DFT results

DFT-PBE predicts that bismuth antimonate (space group Cmmm) (+0.8% uniaxial strain along [001]) has a ΔE vs. the undeformed cell of 0.641 meV/atom and a σ (uniaxial, tension positive) of 1.714 GPa. rev-vdW-DF2 gives ZrTiS$_3$Se (space group P3m1) (+5.4% shear strain between [1-100] and [0001]) a ΔE vs. the undeformed cell of 2.560 meV/atom and a shearing stress (τ) of 0.739 GPa. DFT (LDA) gives Ge$_2$Al$_2$Te$_5$ (space group P$\bar{3}$m1) (+2.4% biaxial strain in the (0001) plane, other dimensions held) a ΔE vs. the undeformed cell of 10.69 meV/atom and an average in-plane stress (σ$_{xx}$ + σ$_{yy}$)/2 (tensile > 0) of 2.651 GPa. PET-OMat-S (machine-learned potential) gives Tl$_2$MnCoBr$_6$ (space group P$\bar{3}$m1) (+0.75% biaxial strain in the (0001) plane) a ΔE vs. the undeformed cell of 0.320 meV/atom and an average in-plane stress (σ$_{xx}$ + σ$_{yy}$)/2 (tensile > 0) of 0.216 GPa.